Calculated properties

[r2SCAN] ZnWSiN4 (I212121): net moment = 0.0 μB per atom
[a learned potential, at 300 K with vibrations, on a structure that the potential relaxed and DFT didn't] orthorhombic ordered Ge₀.₆₂₅Si₀.₃₇₅O₂ (Cmmm): volume at 300 K with vibrations by a learned potential = 8.64 Å³ per atom
[r2SCAN] L10 manganese aluminum: bulk modulus = 97 GPa
[r2SCAN] YBeBO4 (I-4): shear modulus = 92 GPa, Young's modulus = 234 GPa
[r2SCAN] orthorhombic Ba₂PF (Pca2₁): net moment = 0.0 μB per atom
[r2SCAN+rVV10] tetragonal FeP₃N₆ (P4₃2₁2): energy of formation = -0.5 eV per atom
[PBEsol+DMFT at 600 K with a fixed double counting] Co4NiB (Cmcm), double counting: fixed, bands: pbesol, kelvin: 600: magnetic ions' share of the states at the poorer edge of the gap by DMFT, taken as 0 if there is no gap or a wide band sets it = 0.00 %, mean lasting moment of the Co atoms by DMFT = 1.12 μB
[r2SCAN] orthorhombic ScTh₃P₂O₃N (Imm2): volume = 19 Å³ per atom
[r2SCAN] Sr2Sn (Pnma): energy of formation = -0.8 eV per atom
[r2SCAN] tetragonal ThCoC (P4₂/mmc): largest atomic moment = 0.83 μB, magnetisation = 0.00 T, size of the spin polarisation at Fermi level = 0.00 %, lead of parallel spins over the best other order = -13 meV per magnetic atom
[r2SCAN+rVV10] trigonal MnTi₂Se₆ (P3̄1m), element: Mg: mean binding energy of Mg in the voids = 2.32 eV, mean voltage on filling with Mg = 1.16 V, swelling on filling with Mg = 12.0 %, Mg atoms taken up per formula unit = 1, energy above rivals once filled with Mg = 62 meV per atom
[r2SCAN] triclinic CuZr₂MoN₄ (P1): density = 6.80 g/cm³, energy above competing phases = 129 meV/atom, cohesive energy = 6.10 eV/atom, states at Fermi level = 0.06 per eV per atom
[HSE06] rhombohedral scandium(III) oxide (Sc₂O₃) (R3̄c): energy of formation = -3.7 eV per atom [lab value: Sc2O3 (Ia-3): formation enthalpy = -1908 kJ/mol]
[r2SCAN] monoclinic NaTiHg (P2₁/m): density = 6.58 g/cm³, energy above competing phases = 70 meV/atom, cohesive energy = 2.20 eV/atom, states at Fermi level = 0.51 per eV per atom
[PBEsol+DMFT at 600 K, paramagnetic] tetragonal Sr₈Mo₈O₂₃ (I4/mmm), double counting: following, bands: pbesol, kelvin: 600: paramagnet's gap by DMFT = 0.0 eV, mass enhancement by DMFT = 1.84, electronic heat capacity coefficient γ by DMFT, per formula unit = 92.1 mJ/(mol K²), paramagnet's largest lasting local moment along one axis by DMFT = 1.07 μB, largest instantaneous local moment along one axis by DMFT = 2.02 μB
[r2SCAN] trigonal Ti₃C (P3̄m1): energy of formation = -0.5 eV per atom
[r2SCAN+U] orthorhombic Li₂NiMn₂AlO₈ (P2₁2₁2₁): shear modulus = 81 GPa, Young's modulus = 206 GPa
[r2SCAN+rVV10] tetragonal B₂SeS₂ (I4̄2d), treated as non-magnetic: calculated least direct gap = 3.44 eV
[HSE06] NaFeO2 (P213): energy of formation = -1.7 eV per atom [lab value: NaFeO2 (phase not stated): formation enthalpy = -1.8296 eV/atom (298.15 K)]
[r2SCAN] orthorhombic Zr₃O₂ (Pmn2₁): density = 7.00 g/cm³, energy above competing phases = 92 meV/atom, cohesive energy = 6.81 eV/atom, states at Fermi level = 0.16 per eV per atom
[r2SCAN] VMn2Pd3 (Amm2): shear modulus = 69 GPa, Young's modulus = 177 GPa
[r2SCAN] ThFeCH (P42/mmc): density = 9.52 g/cm³, energy above competing phases = 61 meV/atom, cohesive energy = 5.49 eV/atom, states at Fermi level = 0.14 per eV per atom
[r2SCAN] hexagonal KSrGeNbO₆ (P6₃/mmc): shear modulus = 98 GPa, Young's modulus = 248 GPa
[r2SCAN] tetragonal CoNi₃Pt₂ (P4/mmm): volume = 12 Å³ per atom